DFT results

the aqueous conversion of [RuO2F(OH)(H2O)] (trigonal bipyramidal, triplet) to [RuOF(OH)3] (trigonal bipyramidal, singlet), balanced by liquid water by PBE0-D3(BJ)/SMD//B3LYP-D4 with no outer waters (remark: not checked against measurements) -> ΔG° at 25 °C -0.8 kJ mol⁻¹
the aqueous conversion of [Hf(SO4)2(H2O)4] (dodecahedral, singlet, ligand bound by 4 sulfuryl O) to [Hf(SO4)2(H2O)6] (square antiprismatic, singlet, ligand bound by 2 sulfuryl O), balanced by liquid water; ligand, in any protonation state: sulfate by LC-ωPBE-D3(BJ)/SMD//B3LYP-D4 with no outer waters (remark: not checked against measurements) -> ΔG° at 25 °C 26.5 kJ mol⁻¹
the aqueous conversion of [Si(C2HO4)(OH)3(H2O)] (trigonal bipyramidal, singlet, ligand bound by 1 carboxyl O, protonated at carboxyl O) to [Si(C2HO4)(OH)3] (tetrahedral, singlet, ligand bound by 1 carboxyl O, protonated at carboxyl O), balanced by liquid water; ligand, in any protonation state: oxalate by r²SCAN-D4/SMD//B3LYP-D4 with no outer waters (remark: not checked against measurements) -> ΔG° at 25 °C -18.3 kJ mol⁻¹
aqueous conversion of [Bi(OH)3] (trigonal pyramidal, singlet) to [Bi(OH)3(H2O)] (seesaw, singlet), water gained or lost referenced to the liquid by r²SCAN-D4/SMD//B3LYP-D4 with no outer waters (remark: not checked against measurements) -> ΔG° at 25 °C 6.6 kJ mol⁻¹
aqueous conversion of [Ni(C2H7O7P2)(H2O)5]⁺ (octahedral, triplet, ligand bound by 1 phosphoryl O, protonated at alcohol O and phosphoryl O ×3) to [Ni(C2H7O7P2)(H2O)4]⁺ (octahedral, triplet, ligand bound by 2 phosphoryl O, protonated at alcohol O and phosphoryl O ×3), balanced by liquid water; ligand, in any protonation state: 1-hydroxyethane-1,1-diphosphonate by r²SCAN-D4/SMD//B3LYP-D4 with no outer waters (remark: not checked against measurements) -> ΔG° at 25 °C -4.9 kJ mol⁻¹
aqueous conversion of [Si(H2SiO4)(H3SiO4)(OH)2]⁻ (tetrahedral, singlet, ligand bound by 2 O, protonated at O ×5) to [Si(H3SiO4)2(OH)3]⁻ (trigonal bipyramidal, singlet, ligand bound by 2 O, protonated at O ×6), balanced by liquid water; ligand, in any protonation state: silicate by r²SCAN-D4/SMD//B3LYP-D4 with no outer waters (remark: not checked against measurements) -> ΔG° at 25 °C 35.1 kJ mol⁻¹
aqueous conversion of [WO(C2H2O3)(OH)2(H2O)] (distorted octahedral, singlet, ligand bound by 1 alcohol O and 1 carboxyl O) to [WO2(C2H3O3)(OH)] (trigonal bipyramidal, singlet, ligand bound by 1 alcohol O and 1 carboxyl O, protonated at carboxyl O), balanced by liquid water; ligand, in any protonation state: glycolate by ωB97M-V/SMD//B3LYP-D4 with no outer waters (remark: not checked against measurements) -> ΔG° at 25 °C 16.1 kJ mol⁻¹
the aqueous conversion of [Ta(O2)2(OH)(H2O)3] (distorted dodecahedral, singlet, ligand bound by 4 O) to [Ta(HO2)(O2)(OH)2(H2O)] (pentagonal bipyramidal, singlet, ligand bound by 3 O and 1 OH, protonated at coordinated O), balanced by liquid water; ligand, in any protonation state: peroxide by PBE0-D3(BJ)/SMD//B3LYP-D4 with no outer waters (remark: not checked against measurements) -> ΔG° at 25 °C -4.1 kJ mol⁻¹